DFT results

| Compound | Symmetry | System | Method | Mean atomic volume [Å³ per atom] |
|---|---|---|---|---|
| SrAl2C2 | P-3m1 | +2.4% biaxial strain in the (0001) plane | r2SCAN | 15 |